We ran r²SCAN+rVV10 on the reaction HfCp2Me2 → Hf(C5H5)2Me* + Me* (HfCp2Me2 = bis(cyclopentadienyl)dimethylhafnium) at a full inhibitor layer of 3-hexyne (bound by hexyne → C6H9* + ½ H2; 3.4 per nm²) on pristine W(110) (1.48 nm² of surface per supercell) and found that its QTAIM charge of the reacting W atom at the transition state is 0.33 e, its QTAIM charge of the reacting Hf atom at the transition state is 2.06 e and its QTAIM charge of the reacting C atom at the transition state is -0.46 e.